P6/mmm SrPd5(10-10) on P4mm BaTiO3(100), fit 2; r2SCAN+rVV10 (remark: this method failed a lab check: work of separation); interfacial work of separation: 1.55 J m-2
LaCu2(0001) (P6/mmm) deposited on Li2O(111) (Fm-3m); r2SCAN+rVV10; shortest distance across the interface: 2.10 Å; potential step due to the interface dipole: 2.19 eV